DFT results

- product adduct in the gas-phase ligand-exchange reaction of CoCl2 with Al(CH3)3 to give Co(CH3)Cl and Al(CH3)2Cl, spin-3/2 state: PW6B95-D3(BJ)//ωB97X-D3(BJ) (remark: not checked against measurements) enthalpy at 298 K relative to the separated reactants -153.3 kJ/mol